[r²SCAN] (2 1 1) cubic ThAl2 surface (space group No. 227): surface energy = 1.28 J/m²
[r²SCAN] Ni5Ru2 (space group C2/c), (010) surface: surface energy = 2.33 J/m²